Simulation summary

Q: What does DFT-r2SCAN give for the (112) surface of ZrTiAs [I4/mmm]?
A: The γ_surf is 1.7 J/m2.

Task: estimate the DFT-r2SCAN result for the (110) surface of Co2Al [P4/mmm].
Answer: γ_surf 2.2 J/m2

Q: What does DFT-r2SCAN give for the (01-1) surface of Hf7TiO16 [P1] (remark: may be polar)?
A: The γ_surf is 1.5 J/m2.

Task: estimate the DFT-r2SCAN result for the (001) surface of YSb3S6 [P2_1/m].
Answer: γ_surf 0.1 J/m2

Task: estimate the r2SCAN+rVV10 result for the (110) surface of MgAl2SiN4 [I-42m].
Answer: γ_surf 2.6 J/m2

Task: estimate the DFT-r2SCAN result for the (10-11) surface of KScSiO4 [P31c] (remark: perhaps lowered by a distortion).
Answer: γ_surf 0.8 J/m2

Q: What does DFT-r2SCAN give for the (21-30) surface of Cu3In [P6_3/mmc]?
A: The γ_surf is 1.1 J/m2.

Task: estimate the DFT-r2SCAN result for the (210) surface of RaHfO3 [Pm-3m].
Answer: γ_surf 1.5 J/m2

Task: estimate the DFT-r2SCAN result for the (10-1) surface of Th4Ge3N2 [C2/m].
Answer: γ_surf 1.1 J/m2

Task: estimate the DFT-r2SCAN result for the (101) surface of Zr5Rh [Cmcm].
Answer: γ_surf 1.6 J/m2

Q: What does DFT-r2SCAN give for the (111) surface of NdFe4Al8 [I4/mmm]?
A: The γ_surf is 1.7 J/m2.

Q: What does DFT-r2SCAN give for the (001) surface of Li2SO4·H2O [P2_1]?
A: The γ_surf is 0.3 J/m2.

Q: What does DFT-r2SCAN give for the (112) surface of MnAl3 [I4/mmm]?
A: The γ_surf is 0.9 J/m2.

Q: What does DFT-r2SCAN give for the (20-1) surface of NbAs2 [C2/m]?
A: The γ_surf is 1.1 J/m2.

Q: What does r2SCAN+rVV10 give for the (110) surface of Li2SrSnTe4 [I-42m]?
A: The γ_surf is 0.4 J/m2.

Q: What does r2SCAN+rVV10 give for the (101) surface of Cu2SiTe3 [Cc] (remark: may be polar)?
A: The γ_surf is 0.5 J/m2.

Task: estimate the DFT-r2SCAN result for the (100) surface of CaY2O4 [Fd-3m] (alternative termination) (remark: may be polar).
Answer: γ_surf 1.6 J/m2

Task: estimate the DFT-r2SCAN result for the (001) surface of Ca3AlN3 [P2_1/c].
Answer: γ_surf 1.1 J/m2

Task: estimate the DFT-r2SCAN result for the (221) surface of MnBe3 [P4/mmm].
Answer: γ_surf 2.6 J/m2

Task: estimate the DFT-r2SCAN result for the (310) surface of FeIrO4 [I41md].
Answer: γ_surf 1.5 J/m2

Task: estimate the r2SCAN+U result for the (001) surface of NiTeO3 [Pnma].
Answer: γ_surf 0.4 J/m2

Q: What does DFT-r2SCAN give for the (105) surface of TaAs [I4_1md]?
A: The γ_surf is 2.1 J/m2.

Q: What does DFT-r2SCAN give for the (103) surface of Mn5B3 [I4/mcm]?
A: The γ_surf is 2.5 J/m2.

Q: What does DFT-r2SCAN give for the (010) surface of Sr3MnTiO7 [Cmcm]?
A: The γ_surf is 0.7 J/m2.

Task: estimate the DFT-r2SCAN result for the (331) surface of Ti6Fe7Al16 [Fm-3m].
Answer: γ_surf 2.0 J/m2

Q: What does DFT-r2SCAN give for the (11-20) surface of Cr2Se3 [P-31c]?
A: The γ_surf is 0.8 J/m2.

Task: estimate the DFT-r2SCAN result for the (11-3) surface of SrCaYRuO6 [Pc].
Answer: γ_surf 1.3 J/m2

Q: What does DFT-r2SCAN give for the (211) surface of double perovskite Ba2ScNbO6?
A: The γ_surf is 1.4 J/m2.

Task: estimate the DFT-r2SCAN result for the (111) surface of tetragonal PbVO3 (remark: may be polar).
Answer: γ_surf 0.8 J/m2

Q: What does r2SCAN+rVV10 give for the (31-1) surface of InSnF3 [Cm] (remark: perhaps lowered by a distortion)?
A: The γ_surf is 0.3 J/m2.

Q: What does DFT-r2SCAN give for the (112) surface of FeGa3 [P4_2/mnm] (non-spin-polarized)?
A: The γ_surf is 1.6 J/m2.

Task: estimate the DFT-r2SCAN result for the (110) surface of Pd8In [I4/mmm].
Answer: γ_surf 1.7 J/m2